With DFT-PBEsol, we obtain for Sn2PbHgSeTe3 in Amm2 a ΔE_mix vs. Amm2 Pb3HgSeTe3 and Amm2 Sn3HgSeTe3 of -0.216 meV/atom.